DFT results

CsSrCrF6 [Imma] by r2SCAN+U => shortest Cr–F bond length 1.90 Å, shortest Sr–F bond length 2.35 Å, shortest Cs–F bond length 2.96 Å
ordered HfGe0.5Si0.5 [P21/m] by HSE06 => calculated band gap 0.00 eV
K2MnCl2F2 [I4/mmm] by HSE06 => largest unsigned sphere-projected magnetic moment among manganese sites 4.28 μ_B
LaYIr4 [F-43m] by r2SCAN => mean La Bader volume 18.6 Å3, mean Y Bader volume 14.1 Å3, mean Ir Bader volume 19.6 Å3
Ni3O2(BO3) [Pbam] by r2SCAN+U => shortest B–O bond length 1.37 Å, shortest Ni–O bond length 1.93 Å
La2RuSn4 [Amm2] by r2SCAN => mean La Bader volume 24.3 Å3, mean Ru Bader volume 22.9 Å3, mean Sn Bader volume 29.5 Å3
Mg4IrPdIn2 [P-6m2] by r2SCAN => ε2^inter(0.5 eV) 53, ε2^inter(0.75 eV) 28, ε2^inter(1 eV) 19, ε2^inter(1.25 eV) 13, ε2^inter(1.5 eV) 12, ε2^inter(2 eV) 14
La3CoNi [C2/m] by r2SCAN => spontaneous magnetization 0.040 T, degree of spin polarisation at the Fermi energy 0.0 %
alpha-Ni2P2O7 by r2SCAN+U => ⟨q_Bader⟩(Ni) 1.44 e, ⟨q_Bader⟩(P) 3.89 e, ⟨q_Bader⟩(O) -1.52 e
Cs2TeCl4F2 [I4/mmm] by r2SCAN+rVV10 => mean Cs Bader volume 37.4 Å3, mean Te Bader volume 15.5 Å3, mean Cl Bader volume 32.2 Å3, mean F Bader volume 19.7 Å3
Hf4ZnSnC2 [P-6m2] by r2SCAN => ⟨q_Bader⟩(Hf) 1.64 e, ⟨q_Bader⟩(Zn) -1.06 e, ⟨q_Bader⟩(Sn) -0.97 e, ⟨q_Bader⟩(C) -2.27 e
CsK2TiF6 [P21/c] by r2SCAN+U => enthalpy of formation -3.32 eV/atom